First-principles data

copper monobromide-IV; r2SCAN+rVV10; lowest optical phonon at the zone centre (negative if imaginary) 36.67 cm⁻¹
CaCdGeP2 (P63mc); r²SCAN; lowest optical phonon at the zone centre (negative if imaginary) 36.33 cm⁻¹
orthorhombic magnesium titanium trioxide (Imma); CHGNet 0.3.0 (machine-learned potential); lowest optical phonon at the zone centre (negative if imaginary) -209.4 cm⁻¹
orthorhombic ScInAlN$_{3}$ (Imm2); PET-OMat-S (machine-learned potential); lowest optical phonon at the zone centre (negative if imaginary) -158.5 cm⁻¹
rhombohedral TaNbMoP$_{3}$ (R3); GGA-PBEsol; lowest optical phonon at the zone centre (negative if imaginary) 169.0 cm⁻¹
alpha-titanium, ε_[1-100] = +0.5%, uniaxial; GFN1-xTB (tight binding); lowest optical phonon at the zone centre (negative if imaginary) 151.8 cm⁻¹
orthorhombic ordered Si$_{0.5}$Ge$_{0.5}$ (Pmma), biaxially strained by -3% in the (010) plane, cell otherwise fixed; PET-OMAD-S (machine-learned potential); lowest optical phonon at the zone centre (negative if imaginary) 80.01 cm⁻¹
GaBP2 (R3m), -0.5% uniaxial strain along [0001]; GGA-PBEsol; lowest optical phonon at the zone centre (negative if imaginary) 122.0 cm⁻¹
cubic LiAgPtSn (F-43m); GGA-PBEsol; lowest optical phonon at the zone centre (negative if imaginary) 126.7 cm⁻¹
orthorhombic ordered Hf$_{0.5}$Ti$_{0.5}$NbO$_{4}$ (C222); MACE-MPA-0 (machine-learned potential); lowest optical phonon at the zone centre (negative if imaginary) 59.90 cm⁻¹
zincblende copper monochloride, ε_[110] = +4.5%, uniaxial; GGA-PBEsol; lowest optical phonon at the zone centre (negative if imaginary) 145.8 cm⁻¹
monoclinic Nb$_{6}$CN$_{5}$ (P2/m); PET-MAD-S 1.6 (machine-learned potential); lowest optical phonon at the zone centre (negative if imaginary) -237.7 cm⁻¹
tetragonal TiIrCo$_{2}$ (P4/mmm); MACE-MPA-0 (machine-learned potential); lowest optical phonon at the zone centre (negative if imaginary) 144.9 cm⁻¹
CuAu-ordered In$_{0.5}$Ga$_{0.5}$P (P-4m2); vdW-DF2; lowest optical phonon at the zone centre (negative if imaginary) 76.10 cm⁻¹
orthorhombic In$_{2}$GaP$_{3}$ (Imm2), ε_[001] = -1.6%, uniaxial; GGA-PBEsol; lowest optical phonon at the zone centre (negative if imaginary) 67.34 cm⁻¹
HfSnSi2O8 (I-4m2), -3.6% biaxial strain in the (001) plane, other dimensions held; GGA-PBE; lowest optical phonon at the zone centre (negative if imaginary) 65.05 cm⁻¹